1. H-stacked MoSe2-on-WSe2 bilayer in AbA BaB registry, sites lettered from the bottom, anions in capitals, strained to a common lattice, doped by two symmetric gates, carriers at 300 K, atoms held fixed: r2SCAN+rVV10 (remark: not checked against measurements; rough if the carriers fill a light pocket) EF − EV at p = 3×10¹³ cm⁻² -52 meV, EF − EV at p = 1×10¹³ cm⁻² -1 meV, EF − EV at p = 0.3×10¹³ cm⁻² 38 meV, Fermi energy measured from the conduction band edge at a sheet electron density of 0.3×10¹³ cm⁻² -38 meV, Fermi energy measured from the conduction band edge at a sheet electron density of 1×10¹³ cm⁻² -8 meV, Fermi energy measured from the conduction band edge at a sheet electron density of 3×10¹³ cm⁻² 9 meV
2. AbA BcB AbA BcB polytype of 4-layer MoS2, sites lettered from the bottom, anions in capitals, doped by two symmetric gates, carriers at 300 K, atoms held fixed: rev-vdW-DF2 (remark: not checked against measurements; rough if the carriers fill a light pocket) EF − EV at p = 3×10¹³ cm⁻² -83 meV, EF − EV at p = 1×10¹³ cm⁻² -19 meV, EF − EV at p = 0.3×10¹³ cm⁻² 23 meV, Fermi energy measured from the conduction band edge at a sheet electron density of 0.3×10¹³ cm⁻² -75 meV, Fermi energy measured from the conduction band edge at a sheet electron density of 1×10¹³ cm⁻² -42 meV, Fermi energy measured from the conduction band edge at a sheet electron density of 3×10¹³ cm⁻² -11 meV
3. a 4-layer stack of H-MoTe2 in AbA BcB CaC AbA stacking, sites lettered from the bottom, anions in capitals, doped by two symmetric gates, carriers at 300 K, atoms held fixed: rev-vdW-DF2 with spin-orbit coupling (remark: not checked against measurements; rough if the carriers fill a light pocket) EF − EV at p = 3×10¹³ cm⁻² -33 meV, EF − EV at p = 1×10¹³ cm⁻² 1 meV, EF − EV at p = 0.3×10¹³ cm⁻² 32 meV, Fermi energy measured from the conduction band edge at a sheet electron density of 0.3×10¹³ cm⁻² -64 meV, Fermi energy measured from the conduction band edge at a sheet electron density of 1×10¹³ cm⁻² -30 meV, Fermi energy measured from the conduction band edge at a sheet electron density of 3×10¹³ cm⁻² 4 meV
4. AbA BcB AbA BcB polytype of 4-layer WS2, sites lettered from the bottom, anions in capitals, doped by two symmetric gates, carriers at 300 K, atoms held fixed: rev-vdW-DF2 (remark: not checked against measurements; rough if the carriers fill a light pocket) EF − EV at p = 3×10¹³ cm⁻² -93 meV, EF − EV at p = 1×10¹³ cm⁻² -23 meV, EF − EV at p = 0.3×10¹³ cm⁻² 20 meV, Fermi energy measured from the conduction band edge at a sheet electron density of 0.3×10¹³ cm⁻² -77 meV, Fermi energy measured from the conduction band edge at a sheet electron density of 1×10¹³ cm⁻² -44 meV, Fermi energy measured from the conduction band edge at a sheet electron density of 3×10¹³ cm⁻² -11 meV